Formula, Space group, Case, Method, Remark, Result
"hexagonal AlN (layered, basal planes fixed flat) with 6.25% Ca cation-site occupancy and a compensating N-site vacancy fraction of 2.08%", -, "stress-free, one quasi-random Al45Ca3N47 cell", HSE06 on r2SCAN+rVV10 geometries, not checked against measurements, highest filled level relative to the wurtzite phase's (aligned at the anions) 0.73 eV; lowest empty level relative to the wurtzite phase's (aligned at the anions) 0.33 eV
Si2CN4, "Aea2, No. 41", substitutional Rh on the C site, DD-RSH-CAM, less sure for a partly filled d or f shell; the carriers may be the host's own; a charge may not be stable, transition level above valence band (-2/-3) 5.39 eV; transition level below conduction band (-2/-3) 2.07 eV
the reaction SiH3N(CH3)2* → N(CH3)2* + SiH3* on Co/Si-terminated CoSi(100) precovered with 1.9 (Cp) per nm², -, 1.56 nm² cell, RPBE//rev-vdW-DF2, the clean surface's cell may differ in width, "energy of the transition state less that on the clean surface, both relative to the gas 0.39 eV"
cubic In2O3, -, "Ti–vacancy defect pair (Ti_In–V_In), on the In site with 6 O neighbours at a mean 2.18 Å and the In site with 6 O neighbours at a mean 2.19 Å, net spin 2 μB at charge +2 and 1 μB at charge +1", HSE06 + one-dimensional multiphonon theory, "the same atoms are lower as another defect; from an extrapolated curve; other routes probably dominate; such values missed their lab check badly, and real capture can be far faster", direct multiphonon capture cross-section at 300 K (electron capture at charge +2) 1.9e-16 cm²; direct multiphonon capture cross-section at 150 K (electron capture at charge +2) 4.3e-17 cm²; direct multiphonon capture cross-section at 450 K (electron capture at charge +2) 5.7e-16 cm²; direct multiphonon capture coefficient at 300 K (electron capture at charge +2) 4.8e-09 cm³/s; activation energy of the capture cross-section near 300 K (electron capture at charge +2) 0.07 eV
ZnSe (space group F-43m) doped with 3.4×10²⁰ cm⁻³ N occupying 1.56% of the Se sublattice, -, "periodic array of neutral dopants, at the undoped r2SCAN lattice", r2SCAN, the same calculation in HSE06 missed its lab check, change from spin-orbit coupling in the optical effective mass (undoped host with as many holes in rigid bands) 15 %
wurtzite GaN, P63mc, "S on N's site next to a vacancy of Ga, net spin 2 μB at charge 0 and 1 μB at charge -1", DD-r2SCAN, such values missed their lab check, vertical emission energy if radiative (electron capture at charge 0) 1.22 eV; vertical photoionization energy (electron release from charge -1) 2.50 eV; vertical emission energy if radiative (hole capture at charge -1) 1.19 eV; vertical photoionization energy (hole release from charge 0) 2.48 eV
amorphous Ga-Zn oxide (Ga:Zn = 1:1), -, "Zn atom (bonded to 4 O; 3.74 Å from the defect) at an O vacancy holding one H (charge +1; as H on metal; the missing O was bonded to 1 Ga and 2 Zn; nearest metals Ga at 1.7 Å, Zn at 2.0 Å, Zn at 2.2 Å, Zn at 2.9 Å and Zn at 3.8 Å)", r2SCAN, "not checked against measurements; a learned potential made the glass; without the cell's charged background, about 0.2 eV higher per unit of positive charge; with the core hole its sign may differ", initial-state Zn 1s binding-energy shift (relative to its element's mean in the defect-free film) -0.10 eV; initial-state Zn 1s binding-energy shift (relative to the same atom without the defect) 0.08 eV
"layered hexagonal (held flat) AlN with Mg on 12.5% of the cation sites and Zr on 12.5% of the cation sites, with the dopants filling adjacent basal planes in turn", -, "stress-free, Al36Mg6Zr6N48 cell", r2SCAN+rVV10, -, mean Bader charge of Mg 1.71 e; mean Bader charge of Al 2.51 e; mean Bader charge of Zr 2.31 e; mean Bader charge of N -2.39 e
interstitial H near the interface of HfO2/SiO2 on Si(110), -, "3.4 Å into the Si from interface 1, the upper (110) face of Si against SiO2, bonded to 2 Si at charge +1, bonded to 1 Si at charge -1, Fermi level at the VBM of Si, against H2 molecules", HISS, one site in one model; its depth differs with its charge; not checked against measurements, formation energy (charge -1) 2.86 eV
aqueous Si-Ge scission with OH⁻ as the etching species (SiF3-Ge(GeH3)3 cluster for SiGe), -, "3 further explicit waters, etchant at 1 mol/L, associative path", ωB97M-V/SMD//B3LYP-D4, this method missed its lab check, electronic energy of the fourth intermediate relative to the separated reactants (with the bond broken and a new group on the center) -139.3 kJ/mol; electronic energy of the fifth transition state relative to the separated reactants (H transfer) -123.0 kJ/mol; electronic energy of the product complex relative to the separated reactants -227.9 kJ/mol
migration of beryllium in the plane of the coincidence interface between Rh(111) and the Ti-terminated (111) face of TiN, -, "matched at 16:13 surface cells, rotated by 13.9°, TiN strained by -0.4% and -0.4%", RPBE, "the same calculation in r2SCAN missed its lab check; an idealized interface; metastable, as the host can rebuild around the defect", energy of the pair of substitutional Be and a vacancy on Rh sites above the most stable state of Be there 1.34 eV
amorphous ternary oxide containing indium and gallium in a mole ratio of 2 to 1, -, "Ga atom (bonded to 4 O; 3.60 Å from the defect) at an O vacancy holding one H (charge +1; as H on metal; the missing O was bonded to 4 In; nearest metals In at 2.2 Å, In at 2.2 Å, In at 2.5 Å, In at 2.6 Å and Ga at 3.6 Å)", r2SCAN, such values missed their lab check; a learned potential made the glass, quadrupole coupling C_Q of ⁷¹Ga 8.5 MHz; field-gradient asymmetry η 0.78